First-principles data

Compound	Case	Method	Remark	Result
isolated slab with 8 metal-atom layers built from bulk P21/c Hf0.5Zr0.5O2 in the (110) orientation	3 H2O adsorbed on each side of the slab per 38 Å² cell, alternating Hf and Zr cation planes	r²SCAN on r²SCAN+rVV10 geometries	not checked against measurements	energy with respect to the bulk monoclinic (P21/c) phase and isolated H2O at 0 K -94.6 meV per cation; parent-crystal ΔE vs. bulk monoclinic (P21/c) 0.3 meV per cation
vacuum-separated ZrO2 (010) slab containing 2 cation planes and constructed from the non-centrosymmetric orthorhombic structure (space group Pca2_1)	polar c axis, coverage of 2 H2O per 27 Å² on each face	HSE06 on r²SCAN+rVV10 geometries	not checked against measurements	energy with respect to the bulk monoclinic (P21/c) phase and isolated H2O at 0 K 42.5 meV per cation; parent-crystal ΔE vs. bulk monoclinic (P21/c) 62.7 meV per cation
unsupported (110) nanosheet comprising 6 cationic layers of t-HfO2 (P42/nmc)	indexed with a = 3.6 Å, b = 3.6 Å, c = 5.2 Å, coverage of 1 H2O per 26 Å² on each surface	r²SCAN+rVV10	not checked against measurements; it may have no barrier to the lower form; only metastable	energy with respect to the bulk monoclinic (P21/c) phase and isolated H2O at 0 K 383.9 meV per cation; energy relative to the most stable structure found for this film 201 meV per cation